{"formula": "Ti2Pd2Sn", "sg": "Cmcm", "xc": "r2SCAN", "electrons per atom (filled shells, Sn 5p)": 3.0, "band centre from the Fermi level (filled shells, Sn 5p) [eV]": -3.50}
{"formula": "BaMo2O4(PO4)2", "sg": "P21/c", "xc": "r2SCAN", "electron effective mass [electron masses]": 6.80}
{"formula": "V2CrMn3", "sg": "P4/mmm, No. 123", "xc": "r2SCAN", "colour CIELAB (L*)": 74, "colour CIELAB (a*)": 6, "colour CIELAB (b*)": 3, "colour CIELAB (C*)": 6}
{"formula": "AgZnPO4", "sg": "P21/c", "xc": "HSE06", "theoretical band gap [eV]": 3.59}
{"formula": "Sc5CAs2", "sg": "Pbam", "xc": "r2SCAN", "interband ε2 (0.5 eV)": 49, "interband ε2 (0.75 eV)": 29, "interband ε2 (1 eV)": 23, "interband ε2 (1.25 eV)": 14, "interband ε2 (1.5 eV)": 12, "interband ε2 (2 eV)": 8.2}
{"formula": "Sc3CSb", "sg": "Cmcm, No. 63", "xc": "r2SCAN", "plasma frequency [eV]": 3.08, "rms Fermi velocity [×10⁵ m/s]": 3.27, "resistivity times mean free path [×10⁻¹⁶ Ω m²]": 20.2, "lowest plasma frequency [eV]": 1.28, "highest plasma frequency [eV]": 4.57, "resistivity times mean free path along best axis [×10⁻¹⁶ Ω m²]": 10.0}
{"formula": "Ra2PuTiO6", "sg": "Fm-3m", "xc": "r2SCAN", "volume [Å³ per atom]": 15.1}
{"formula": "Mg3CuAg2In3", "sg": "P-62m, No. 189", "xc": "r2SCAN", "bulk modulus [GPa]": 67}